According to vdW-DF-cx, the (001) surface of tetragonal rutile vanadium dioxide (7.0 Å thick layer) (remark: doubtful: it includes the strain energy of another functional's geometry) has a surface energy σ of 1.70 J/m2.
According to DFT-PBE, the (100) surface of Ge2NiPd [Pmn21, no. 31] (3.5 Å thick layer) (remark: doubtful: it includes the strain energy of another functional's geometry) has a surface energy σ of 0.97 J/m2.
At the SevenNet-l3i5 (machine-learned potential) level, the (001) surface of Au2Mn [I4/mmm, no. 139] (12.9 Å thick layer) shows a surface energy σ of 1.08 J/m2.
At the RPBE level, the (11-20) surface of Pb2Se3Sn [P-3m1, no. 164] (10.7 Å thick layer) (remark: doubtful: it includes the strain energy of another functional's geometry) shows a surface energy σ of 0.26 J/m2.
At the DFT-PBE level, the (11-20) surface of B2NP [R3m, no. 160] (8.7 Å thick layer) (remark: doubtful: it includes the strain energy of another functional's geometry) shows a surface energy σ of 0.35 J/m2.
According to DFT (r2SCAN), the (110) surface of Al2CuMn [P4/mmm, no. 123] (5.9 Å thick layer) (remark: doubtful: it includes the strain energy of another functional's geometry) has a surface energy σ of 1.48 J/m2.
According to DFT (LDA), the (11-20) surface of BaGaPtZn [R3m, no. 160] (6.6 Å thick layer) (remark: doubtful: it includes the strain energy of another functional's geometry) has a surface energy σ of 1.11 J/m2.
At the DFT (LDA) level, the (10-10) surface of GeSn [P63/mmc, no. 194] (10.1 Å thick layer) shows a surface energy σ of 0.48 J/m2.
At the LDA+U level, the (001) surface of rutile-type vanadium(II) fluoride (4.9 Å thick layer) (remark: doubtful: it includes the strain energy of another functional's geometry) shows a surface energy σ of 1.49 J/m2.
At the DFT (LDA) level, the (11-20) surface of MnFe3 [P-6m2] (6.1 Å film) (remark: doubtful: it includes the strain energy of another functional's geometry) shows a surface energy σ of 4.69 J/m2.
At the RPBE level, the (100) surface of hafnium dioxide [P42/nmc, no. 137] (7.2 Å thick layer) (remark: doubtful: it includes the strain energy of another functional's geometry) shows a surface energy σ of 0.73 J/m2.
At the DFT (r2SCAN) level, the (010) surface of MgAl5 [C2/m] (7.3 Å film) shows a surface energy σ of 0.97 J/m2.
According to DFT (r2SCAN), the (0001) surface of hcp indium (10.5 Å thick layer) has a surface energy σ of 0.33 J/m2. Experimentally, In (phase not stated) has a mean surface energy of 0.674 J/m² (high temperature, printed temperature unit doubtful).
At the DFT-PBE level, the (100) surface of GeSiZr2 [Pmn21, no. 31] (11.5 Å thick layer) (remark: doubtful: it includes the strain energy of another functional's geometry) shows a surface energy σ of 1.65 J/m2.
According to DFT-PBEsol, the (0001) surface of iron sesquioxide [R-3c, no. 167] (6.6 Å thick layer) has a surface energy σ of 1.44 J/m2. In the lab, Fe2O3 (haematite, R-3c) shows a mean surface energy of 1.357 J/m² (surface free energy in vacuo).
According to DFT-PBE, the (001) surface of cubic titanium(IV) sulfide (4.9 Å thick layer) has a surface energy σ of 0.33 J/m2.
At the PET-OMat-S (machine-learned potential) level, the (11-20) surface of CNNb2 [P3m1, no. 156] (4.9 Å thick layer) shows a surface energy σ of 1.33 J/m2.
According to r2SCAN+rVV10, the (110) surface of rock-salt silver(I) chloride [Fm-3m, no. 225] (3.8 Å thick layer) (remark: doubtful: it includes the strain energy of another functional's geometry) has a surface energy σ of 0.47 J/m2.
At the Vashishta (force field) level, the (001) surface of α-cristobalite SiO2 [P43212] (8.8 Å film) shows a surface energy σ of 0.32 J/m2. Experiment gives SiO2 (amorphous) a mean surface energy of 0.26 J/m² (296 K, total surface energy, anhydrous, heat of solution).
According to DFT-PBEsol, the (100) surface of NbTaTe8 [P422, no. 89] (6.5 Å thick layer) has a surface energy σ of 0.18 J/m2.
According to DFT (r2SCAN), the (11-20) surface of anti-CdCl2-type diyttrium carbide (10.7 Å thick layer) has a surface energy σ of 1.39 J/m2.
At the DFT (r2SCAN) level, the (100) surface of SiGeN2O [P21] (19.1 Å film) shows a surface energy σ of 1.83 J/m2.
According to revPBE, the (11-20) surface of Hg2La [P6/mmm, no. 191] (12.5 Å thick layer) (remark: doubtful: it includes the strain energy of another functional's geometry) has a surface energy σ of 0.60 J/m2.
According to DFT-PBEsol, the (10-10) surface of titanium [P6/mmm, no. 191] (18.5 Å thick layer) (remark: doubtful: it includes the strain energy of another functional's geometry) has a surface energy σ of 2.56 J/m2. Experimentally, Ti (P63/mmc) has a mean surface energy of 1.7 J/m².
According to DFT-PBEsol, the (11-20) surface of Cd2S3Zn [P3m1, no. 156] (6.1 Å thick layer) (remark: doubtful: it includes the strain energy of another functional's geometry) has a surface energy σ of 0.44 J/m2.
According to DFT-PBEsol, the (11-20) surface of magnesium silicon nitride [R-3m, no. 166] (5.7 Å thick layer) has a surface energy σ of 1.99 J/m2.
At the revPBE level, the (11-20) surface of CdZn [P-6m2, no. 187] (10.2 Å thick layer) shows a surface energy σ of 0.53 J/m2.
At the SevenNet-0 (machine-learned potential) level, the (100) surface of As2LaPd2 [I4/mmm, no. 139] (10.6 Å thick layer) shows a surface energy σ of 0.61 J/m2.
At the rSCAN level, the (10-10) surface of wurtzite aluminum nitride (10.8 Å thick layer) (remark: doubtful: it includes the strain energy of another functional's geometry) shows a surface energy σ of 2.39 J/m2.
At the DFT-PBE level, the (100) surface of CoNiSi2Ti2 [Pmn21, no. 31] (7.3 Å thick layer) shows a surface energy σ of 2.55 J/m2.
According to DFT-PBE, the (0001) surface of GeSiTa [P3212, no. 153] (13.3 Å thick layer) (remark: doubtful: it includes the strain energy of another functional's geometry) has a surface energy σ of 1.99 J/m2.
According to DFT-PBE, the (101) surface of NiRu [P4/mmm, no. 123] (12.7 Å thick layer) has a surface energy σ of 2.03 J/m2.